Simulation summary

| Compound | Space group | System | Functional | Remark | Result |
|---|---|---|---|---|---|
| In₄CuAg₃ | No. 25 | (001) in-plane biaxial strain of +1.5%, no out-of-plane cell relaxation | r2SCAN meta-GGA | - | mean distance to the nearest neighbour 2.836 Å; shortest distance from In to its first shell of neighbours 2.778 Å; longest distance from In to its first shell of neighbours 3.421 Å |
| SnSeTe | - | sheet | DFT (PBE) | - | mean distance to the nearest neighbour 2.898 Å; height between the outermost atoms 4.087 Å; lattice constant a 3.733 Å; mean distance from the Sn site to its 6 nearest neighbours 2.982 Å |
| antimony sulfide bromide | No. 62 | (100) in-plane biaxial strain of +2.4%, no out-of-plane cell relaxation | PBE+D3(BJ) | - | mean distance to the nearest neighbour 2.657 Å; shortest distance from Sb to its first shell of neighbours 2.507 Å; longest distance from Sb to its first shell of neighbours 2.955 Å |
| NbLuSi₂ | No. 26 | with the lattice vectors of ScNbSi₂ | DFT (PBE) | - | mean distance to the nearest neighbour 2.534 Å; mean distance from the Lu site to its 7 nearest neighbours 2.727 Å |
| HfTa2C2Si | P3m1 | +4.5% shear strain between [0001] and [1-100] | DFT (PBE) | - | mean distance to the nearest neighbour 2.278 Å; shortest distance from Si to its first shell of neighbours 2.627 Å; longest distance from Si to its first shell of neighbours 2.916 Å |
| SnAl2 | I4/mmm | on the lattice of GaAl2 | DFT (PBE) | - | mean distance to the nearest neighbour 2.758 Å; mean distance from the Sn site to its 12 nearest neighbours 2.958 Å |
| ReNbS₄ | - | sheet, under an in-plane biaxial strain of +2.4% | DFT (PBEsol) | - | mean distance to the nearest neighbour 2.404 Å; height between the outermost atoms 3.137 Å; shortest distance from Re to its first shell of neighbours 2.391 Å; longest distance from Re to its first shell of neighbours 2.402 Å |
| Ga₂PbH₂ | No. 164 | - | r2SCAN meta-GGA | doubtful | mean distance to the nearest neighbour 1.860 Å; lattice constant c 4.734 Å |
| HfTi4C2N3 | Imm2 | +2% biaxial strain in the (001) plane, other dimensions held | DFT (PBE) | - | mean distance to the nearest neighbour 2.171 Å; shortest distance from Ti to its first shell of neighbours 2.129 Å; longest distance from Ti to its first shell of neighbours 2.270 Å |
| AlRu₂Ti | No. 225 | with the lattice vectors of TiNi₂Al | DFT (PBEsol) | - | mean distance to the nearest neighbour 2.524 Å; mean distance from the Ru site to its 8 nearest neighbours 2.524 Å |
| InPt₄Pr | No. 216 | (001) in-plane biaxial strain of +1.5%, no out-of-plane cell relaxation | DFT (PBEsol) | - | mean distance to the nearest neighbour 2.839 Å; shortest distance from Pr to its first shell of neighbours 3.151 Å; longest distance from Pr to its first shell of neighbours 3.312 Å |
| BaCaSi4 | P2/m | +2% uniaxial strain along [010], other dimensions held | DFT (PBE) | - | mean distance to the nearest neighbour 2.669 Å; shortest distance from Si to its first shell of neighbours 2.399 Å; longest distance from Si to its first shell of neighbours 2.490 Å |
| SnSi2 | Imma | +1.5% shear strain between [100] and [001] | DFT (PBE) | - | mean distance to the nearest neighbour 2.452 Å; shortest distance from Sn to its first shell of neighbours 2.618 Å; longest distance from Sn to its first shell of neighbours 2.799 Å |
| Ga₆SeS₅ | No. 8 | (100) in-plane biaxial strain of +3%, no out-of-plane cell relaxation | PBE+D3(BJ) | - | mean distance to the nearest neighbour 2.390 Å; shortest distance from Ga to its first shell of neighbours 2.368 Å; longest distance from Ga to its first shell of neighbours 2.491 Å |
| strontium dialuminate | No. 15 | [100] axis strained by -3.6%, remaining dimensions unchanged | DFT (PBEsol) | - | mean distance to the nearest neighbour 1.800 Å; shortest distance from O to its first shell of neighbours 1.722 Å; longest distance from O to its first shell of neighbours 1.805 Å |
| Mg₂Na₄SeS₃ | No. 42 | [010] axis strained by +4.5%, remaining dimensions unchanged | DFT (PBEsol) | - | mean distance to the nearest neighbour 2.657 Å; shortest distance from Mg to its first shell of neighbours 2.554 Å; longest distance from Mg to its first shell of neighbours 2.709 Å |
| Pd₂Pt₄Si₃ | No. 38 | [010]–[100] shear strain: +3.38% | DFT (PBE) | - | mean distance to the nearest neighbour 2.450 Å; shortest distance from Si to its first shell of neighbours 2.392 Å; longest distance from Si to its first shell of neighbours 2.928 Å |
| AlGaNa₂O₄ | No. 164 | with the lattice vectors of Cu₂GaAlO₄ | DFT (PBEsol) | - | mean distance to the nearest neighbour 1.912 Å; mean distance from the Na site to its 2 nearest neighbours 1.917 Å |
| B₂NAs | No. 160 | with the lattice vectors of B₂NP | DFT (PBEsol) | - | mean distance to the nearest neighbour 1.660 Å; mean distance from the As site to its 4 nearest neighbours 1.910 Å |
| PdCd | P-6m2 | on the lattice of AgCd | DFT (PBE) | - | mean distance to the nearest neighbour 2.973 Å; mean distance from the Pd site to its 12 nearest neighbours 3.027 Å |
| NiFe₃N | No. 221 | [110] axis strained by +1.5%, remaining dimensions unchanged | DFT (PBEsol) | - | mean distance to the nearest neighbour 2.025 Å; shortest distance from Ni to its first shell of neighbours 2.638 Å; longest distance from Ni to its first shell of neighbours 2.677 Å |
| SnGaMo₃Zr₃ | No. 146 | [11̄00] axis strained by +2.25%, remaining dimensions unchanged | DFT (PBEsol) | - | mean distance to the nearest neighbour 2.658 Å; shortest distance from Sn to its first shell of neighbours 2.877 Å; longest distance from Sn to its first shell of neighbours 3.034 Å |
| TaHf | No. 65 | [001]–[010] shear strain: +4.5% | DFT (PBE) | - | mean distance to the nearest neighbour 2.953 Å; shortest distance from Ta to its first shell of neighbours 2.953 Å; longest distance from Ta to its first shell of neighbours 2.969 Å |
| HfMoS4 | - | sheet, +0.75% biaxial strain in its plane | DFT (PBEsol) | - | mean distance to the nearest neighbour 2.441 Å; height between the outermost atoms 3.145 Å; shortest distance from S to its first shell of neighbours 2.415 Å; longest distance from S to its first shell of neighbours 2.575 Å |
| In2AlPAs2 | Imm2 | +3% shear strain between [010] and [001] | r2SCAN meta-GGA | - | mean distance to the nearest neighbour 2.480 Å; shortest distance from As to its first shell of neighbours 2.436 Å; longest distance from As to its first shell of neighbours 2.651 Å |
| Al₄NiPtRu₂ | No. 123 | with the lattice vectors of Co₂PtNiAl₄ | DFT (PBEsol) | - | mean distance to the nearest neighbour 2.490 Å; mean distance from the Ru site to its 8 nearest neighbours 2.492 Å |
| Al₃LuO₆ | No. 146 | with the lattice vectors of GaAl₃O₆ | DFT (PBEsol) | - | mean distance to the nearest neighbour 1.854 Å; mean distance from the Lu site to its 6 nearest neighbours 2.175 Å |
| Al₂ScYO₆ | No. 164 | with the lattice vectors of YLuAl₂O₆ | r2SCAN meta-GGA | - | mean distance to the nearest neighbour 1.938 Å; mean distance from the Sc site to its 6 nearest neighbours 2.189 Å |
| TiGeN₂O | No. 9 | [001]–[100] shear strain: +0.75% | r2SCAN meta-GGA | - | mean distance to the nearest neighbour 1.801 Å; shortest distance from O to its first shell of neighbours 1.766 Å; longest distance from O to its first shell of neighbours 1.807 Å |
| Mn₂Cu₂AsSb | No. 99 | [001] axis strained by +2.4%, remaining dimensions unchanged | DFT (PBEsol) | not the ground state | mean distance to the nearest neighbour 2.567 Å; shortest distance from Mn to its first shell of neighbours 2.470 Å; longest distance from Mn to its first shell of neighbours 2.966 Å |
| AlGa₂Y₂N₅ | No. 166 | with the lattice vectors of Sc₂Ga₂AlN₅ | DFT (PBEsol) | - | mean distance to the nearest neighbour 2.110 Å; mean distance from the Y site to its 6 nearest neighbours 2.257 Å |
| rutile germanium(IV) oxide | No. 136 | [110] axis strained by +1.5%, remaining dimensions unchanged | DFT (PBE) | - | mean distance to the nearest neighbour 1.904 Å; shortest distance from Ge to its first shell of neighbours 1.898 Å; longest distance from Ge to its first shell of neighbours 1.983 Å |